According to DFT (PBEsol), Cu1 In3 P2 Se2 (P-4m2) has a formation energy per atom of -0.3 eV atom⁻¹. According to DFT (PBEsol), Ge2 Sc2 Se7 (C2/m) has a lowest optical phonon frequency at Γ (imaginary shown as negative) of -127.5 1/cm. At the vdW-DF3-opt1 level, ZrTe (zirconium monotelluride) (P4/nmm) (ε_biax = -1.2% in the (001) plane) shows a lowest optical phonon frequency at Γ (imaginary shown as negative) of 71.06 1/cm. According to HSE06 hybrid DFT, Mn1 Pt1 Rh1 Sn1 (F-43m) (remark: doubtful: the cell is unstable against strain in DFT) has an elastic modulus C11 of 41.37 GPa, an elastic modulus C12 of 230.4 GPa and an elastic modulus C44 of 90.16 GPa.